We ran r²SCAN+U on BiV₅O₁₀ in C2/m and found that its net magnetization is 0.44 μ_B/atom.

When HfFe₆Ga₆ in Immm is calculated with DFT (r2SCAN), the net magnetization is 1.07 μ_B/atom.

We ran r²SCAN+U on RbLiCoO3 in Cmcm and found that its net magnetization is 0.00 μ_B/atom.

We ran r²SCAN+rVV10 on PuCl2F in R3m and found that its net magnetization is 1.25 μ_B/atom.